According to r2SCAN-D4//ωB97X-D3(BJ), the reaction Ni(CO)$_{2}$(NH$_{3}$)(g) → Ni(CO)(NH$_{3}$)(g) + CO(g) (remark: not checked against measurements) has a bond strength (BDE, 0 K) of 1.56 eV.

At the r2SCAN meta-GGA level, C at a Σ = 5 (001) twist boundary in fcc Rh (lowest-energy site, one solute atom per 0.72 nm²) shows a d$_{min}$(C-Rh) at the C solute of 1.98 angstrom, a Bader charge of the C solute of -0.57 e and a Voronoi cell volume of the C solute of 9.0 Å3.

According to PBEsol + non-self-consistent spin-orbit coupling on rescaled r2SCAN geometries, a free-standing 1.83 nm thick (100) film of Nb (space group Im-3m) (11 atomic layers) has a Fermi-level DOS per atom of 1.12 states/(eV atom).

At the r2SCAN meta-GGA level, Si at the Mo(110)/α-quartz SiO$_{2}$(0001) coincidence interface with O-terminated SiO$_{2}$ (substituting at the most open Mo lattice site, areal density one solute per 1.19 nm², 17:6 cell matching, rotation angle 4.7°, SiO$_{2}$ in-plane strains of -0.9% and -4.3%) (remark: not checked against measurements; an idealized interface, with no sites tried inside the SiO2; the partner has distorted) shows a segregation energy ΔE$_{seg}$ from a bulk Mo substitutional site (negative if bound) of 0.14 eV.

At the r2SCAN+rVV10 level, monoclinic (P21/c) Hf0.5Zr0.5O2 with La on 6.25% of the cation sites, compensating vacancies on 1.56% of the O sites and uncompensated vacancies on 1.56% of the O sites (stress-free, one quasi-random Hf15Zr15La2O62 cell) (remark: not checked against measurements; the gap is narrow, which makes responses unsure) shows a mean static dielectric constant at fixed strain of 19.9, a mean high-frequency relative permittivity of 5.17, an ε$_{min}$^S (static, smallest principal value) of 16.5, an intermediate principal static κ at fixed strain of 20.5 and a highest principal static relative permittivity at constant strain of 22.7.

According to CCSD(T)//ωB97X-D3(BJ), gaseous VCp (name: (cyclopentadienyl)vanadium) (remark: not checked against measurements; a ground state's spin is unsure) has an electron affinity E(optimized neutral) − E(optimized anion) of 0.31 eV and a first VDE of the corresponding monoanion of 0.30 eV.

According to ωB97X-D3(BJ), the transition state of the gas-phase oxidative addition Ru(chd)(CO)2 + CH4 → RuH(CH3)(chd)(CO)2 (singlet path; chd: 1,3-cyclohexadiene) has a d(C–H) of the breaking bond of 1.67 angstrom, a C–H Mayer BO (bond being broken) of 0.27, a Ru-C distance (forming bond) of 2.23 angstrom, a Mayer bond order (MBO) of the Ru–C bond being formed of 0.71, a Ru-H distance (forming bond) of 1.59 angstrom and a Mayer bond order (MBO) of the Ru–H bond being formed of 0.62.

At the r2SCAN meta-GGA level, Ge on La's site in cubic La2O3 (space group Ia-3) (on the 8a site with 6 O neighbours at a mean 2.45 Å) shows a shortest Ge–O bond length, q = +1 of 1.80 angstrom, a Ge off-site displacement, q = +1 of 0.63 angstrom, a shortest Ge–O bond length, q = -1 of 1.98 angstrom and a Ge off-site displacement, q = -1 of 0.51 angstrom.

At the rev-vdW-DF2 with HSE06 band edges level, the point defect Ag$_{\mathrm{i}}$ in GaN (gallium mononitride) (using elemental reference phases for the atomic chemical potentials) (remark: a lower state may be missing; not checked against measurements) shows a defect formation energy at mid-gap of 6.65 eV and a lowest-formation-energy charge state at midgap of 1 e.

At the HSE06 hybrid DFT level, the point defect V$_{\mathrm{Zn}}$ in ZnO (zinc monoxide) (net magnetization 1 μB (q = -1), 0 μB (q = -2)) shows a ΔQ (-1/-2) of 2.41 amu^½ Å and a ΔR$_{max}$ between charge states -1 and -2 of 0.15 angstrom.

At the PBE0-D3(BJ)//ωB97X-D3(BJ) level, gaseous RhI4 (name: rhodium tetraiodide) (remark: not checked against measurements; probably a little low, as the bonds to iodine come out too short) shows an EA_vert of 3.65 eV.

At the r2SCAN+rVV10 level, the etch step (*Ge)2(*GeH)SiH + H2O(g) → (*Ge)(*GeH)SiH(OH) + *GeH (H2O breaking the Si-Ge back bond) on Si0.5Ge0.5(100)-(2×1), with one H on each dimer atom (at the Si that starts bonded to H at 1.49, Ge at 2.38, Ge at 2.39 and Ge at 2.45 Å, whose 2.39 Å bond breaks, 1.22 nm² cell) (remark: one random arrangement of the alloy) shows a change in surface-normal dipole per cell at the TS vs. the pre-reaction surface (outward positive) of 0.27 e Å, a Hirshfeld (stockholder) charge of the reacting germanium atom in the activated complex of -0.08 e, a Hirshfeld (stockholder) charge of the reacting silicon atom in the activated complex of 0.18 e, a Hirshfeld (stockholder) charge of the reacting oxygen atom in the activated complex of -0.14 e, a Hirshfeld (stockholder) charge of the reacting hydrogen atom in the activated complex of 0.08 e and a dipole change Δμ per cell along the outward surface normal (adsorbed-product state minus starting surface) of 0.16 e Å.

At the r2SCAN+rVV10 level, the etch reaction MgCl2(s) + HNMe2(g) → MgCl(NMe2)(g) + HCl(g) of MgCl$_{2}$ (bulk) (space group R-3m) shows a ΔE$_{overall}$ per atom removed of 4.35 eV.

At the r2SCAN+rVV10 level, a C atom (in C14H17Ru; bonded to 2 H and C, and to Ir of the surface) of the adsorbed product of the step Ru(EtCp)2 → C14H17Ru* + H* (Ru(EtCp)2 dissociates at a C-H bond of an ethyl's CH3) on bare Ir(111) (coverage 0.98 per nm²) (remark: the product may have lower forms) shows a length of the shortest carbon–hydrogen bond of 1.09 angstrom, a length of the longest carbon–hydrogen bond of 1.10 angstrom, a carbon–carbon bond length of 1.53 angstrom, a distance from adsorbate C to the bonded surface Ir atom of 2.12 angstrom and a perpendicular height above the outermost heavy atom of the adsorbate-free substrate of 2.2 angstrom.

According to ωB97X-D3(BJ), gaseous SnH2(NMe2) (name: (dimethylamido)dihydridotin) has a r(Sn-H) (center to ligand) of 1.726 angstrom, a d(Sn–N) of 2.027 angstrom, a H–Sn–H valence angle of 110 degrees and a H–Sn–N angle of 103 degrees.

At the HSE06 hybrid DFT level, an N DB with three Ga back bonds near the Al$_{2}$O$_{3}$/(0001) GaN interface (in the GaN, 1.3 Å away from interface 2 with Al$_{2}$O$_{3}$, nitrogen face (000$\bar{1}$)) (remark: one site in one model) shows a net spin moment, q = 0 of 1 Bohr magnetons, a nearest-neighbor distance of the N atom, to Ga, charge state 0 of 1.931 angstrom, a Q(N) from IAO analysis, charge state 0 of -0.57 e and a peak single-atom spin from Hirshfeld population analysis, on N, in the 0 charge state of 0.76 Bohr magnetons.

According to RPBE//rev-vdW-DF2, Ru(cyclo[C(CHCH3)CHCHCHCH])(EtCp) adsorbed on Ru(10-11) (remark: the same calculation in rev-vdW-DF2 missed its lab check) has a formation energy relative to Ru(s), CH$_{4}$(g) and H$_{2}$(g) of 15.49 eV.

According to HSE06-D3//r2SCAN+rVV10, O3 adsorbed on fluorinated monoclinic ZrO2(-111), with 18.0 F per nm² (coverage 0.75 per nm², intact) (remark: not checked against measurements; the surface is metastable, as it has a lower form) has a ΔE$_{ads}$ (negative means binding) of -0.32 eV.

At the rev-vdW-DF2//r2SCAN+rVV10 level, the reaction [C4H9O3P]H* + MoO2Cl2 → [C4H9O3P]MoO2Cl* + HCl at a full inhibitor layer of butylphosphonic acid (bound by BuPO3H2 → PC4H10O3* + ½ H2; 5.9 per nm²), less one molecule per cell, on bare Mo(110) (1.54 nm² cell) (remark: not checked against measurements; from a constrained structure, not a true saddle; the adsorbed precursor is ionized, so this holds only at about one per cell; the reference layer relaxed to a lower form) shows a reaction barrier from the adsorbed state of 2.40 eV.

At the rev-vdW-DF2 level, a bilayer of MoSSe (S-Mo-Se from the bottom) in AbA AbA stacking (stacking order: bottom → top, anions: uppercase) (remark: not checked against measurements; sensitive to the choice of valence shells) shows an energy measured from that of the AbA BcB registry of 77.79 meV per unit cell and an interlayer distance between facing atomic planes of 3.701 angstrom.

According to B3LYP-D4/C-PCM, the first transition state in the aqueous cleavage of the Si-O bond of Si(OSiH3)2(CH3)-OSiH3 (a cluster model of a low-k organosilicate) by water (3 further explicit waters, in pure water, associative path; at this point: Si-O forms and 2 H transfers) has an interatomic distance r(Si-O) for the bond to the departing group of 1.685 angstrom, an absolute value of the imaginary frequency of 277 cm⁻¹, a Si-O distance (forming bond) of 1.843 angstrom and an attack angle relative to the bond to the leaving group of 85 degrees.

At the PBE0-D3(BJ) level, gaseous [GaH2(OMe)]2 shows a total dipole moment of 0.04 D, an orbital energy of the HOMO of -7.70 eV, a calculated energy difference between the LUMO and the HOMO of 7.15 eV, an E$_{ZPVE}$ of 298.7 kJ mol⁻¹, a standard entropy S° at 298 K of 420 J/(mol K) and a harmonic wavenumber of the most intense infrared absorption of 1998 cm⁻¹.

According to r2SCAN+rVV10, EtSH adsorbed on amorphous Al2O3 with 7.2 OH per nm² (non-dissociative adsorption, θ = 0.90 nm⁻²) (remark: not checked against measurements; one small patch, and a learned potential made the glass; the surface is metastable, as it has a lower form) has a ΔE$_{ads}$ (negative means binding) of -0.85 eV.

According to rev-vdW-DF2, CH$_{3}$CHCH on the silicon-terminated (021) surface of C49-phase TiSi$_{2}$ (lattice parameters a < c < b) (remark: this method missed its lab check) has an energy of formation from CH$_{4}$(g) and H$_{2}$(g) of 1.93 eV.